{"compound": "[Fe(C2H8N2)3]3+ cation in aqueous media", "system": "octahedral, doublet, ligand bound by 6 amine N; ligand, in any protonation state: ethylenediamine", "method": "B3LYP-D4/C-PCM with 12 explicit outer waters", "mean coordination bond length ⟨Fe–N(amine)⟩ [Å]": 2.009, "hydrogen-bond number NHB (donor: solute, acceptor: outer waters)": 8, "number of H-bonds accepted from outer-shell waters": 0.00}